{"compound": "a-(Ta₂O₅)₀.₂₆₆(TeO₂)₀.₇₃₄", "method": "r2SCAN+rVV10", "remark": "a learned potential made the glass", "dielectric constant (electronic part)": 4.35, "ε_static": 21.6}
{"compound": "a-(SiO₂)₀.₇₉₃(B₂O₃)₀.₁₁₇(CaO)₀.₀₈₉", "method": "r2SCAN+rVV10", "remark": "a learned potential made the glass; the cells have voids", "dielectric constant (electronic part)": 2.22, "ε_static": 4.51}
{"compound": "amorphous Sn60In26Ga14 oxide", "method": "r2SCAN+rVV10", "remark": "a learned potential made the glass", "dielectric constant (electronic part)": 4.28, "ε_static": 16.5}
{"compound": "a-(Nb₂O₅)₀.₅(Ta₂O₅)₀.₅", "method": "r2SCAN+rVV10", "remark": "a learned potential made the glass", "dielectric constant (electronic part)": 4.47, "ε_static": 24.4}
{"compound": "amorphous Bi44Te56 oxide", "method": "r2SCAN+rVV10", "remark": "a learned potential made the glass", "dielectric constant (electronic part)": 4.81, "ε_static": 27.2}
{"compound": "a-ZrO₂–HfO₂ (91 mol% ZrO₂, 9 mol% HfO₂)", "method": "r2SCAN+rVV10", "remark": "a learned potential made the glass", "dielectric constant (electronic part)": 4.81, "ε_static": 24.1}
{"compound": "a-(SiO₂)₀.₄₇₈(CaO)₀.₄₃₅(Al₂O₃)₀.₀₈₇", "method": "r2SCAN+rVV10", "remark": "a learned potential made the glass", "dielectric constant (electronic part)": 2.61, "ε_static": 8.24}
{"compound": "a-(Al₂O₃)₀.₂₈₅(HfO₂)₀.₅₄(Nb₂O₅)₀.₁₇₅", "method": "r2SCAN+rVV10", "remark": "a learned potential made the glass", "dielectric constant (electronic part)": 4.03, "ε_static": 16.6}
{"compound": "amorphous Hf42Al22La19Zr17 oxide", "method": "r2SCAN+rVV10", "remark": "a learned potential made the glass", "dielectric constant (electronic part)": 4.14, "ε_static": 20.1}
{"compound": "a-(SiO₂)₀.₉₃(P₂O₅)₀.₀₇", "method": "r2SCAN+rVV10", "remark": "a learned potential made the glass; the cells have voids", "dielectric constant (electronic part)": 2.14, "ε_static": 3.88}
{"compound": "amorphous B47Al33Si20 oxide", "method": "r2SCAN+rVV10", "remark": "a learned potential made the glass", "dielectric constant (electronic part)": 2.32, "ε_static": 4.87}
{"compound": "a-(Ga₂O₃)₀.₂₁₃(In₂O₃)₀.₂₀₆(SnO₂)₀.₄₁₁(ZnO)₀.₁₇", "method": "r2SCAN+rVV10", "remark": "a learned potential made the glass", "dielectric constant (electronic part)": 4.21, "ε_static": 16.2}
{"compound": "a-(Ga₂O₃)₀.₂₅(SnO₂)₀.₄₅(ZnO)₀.₃", "method": "r2SCAN+rVV10", "remark": "a learned potential made the glass", "dielectric constant (electronic part)": 4.03, "ε_static": 13.5}
{"compound": "amorphous Si71Al29 oxide", "method": "r2SCAN+rVV10", "remark": "a learned potential made the glass", "dielectric constant (electronic part)": 2.25, "ε_static": 4.60}
{"compound": "a-(Nb₂O₅)₀.₂₂₂(Al₂O₃)₀.₀₄₄(TeO₂)₀.₇₃₄", "method": "r2SCAN+rVV10", "remark": "a learned potential made the glass", "dielectric constant (electronic part)": 4.43, "ε_static": 23.0}
{"compound": "amorphous Si62Y38 oxide", "method": "r2SCAN+rVV10", "remark": "a learned potential made the glass", "dielectric constant (electronic part)": 2.87, "ε_static": 9.32}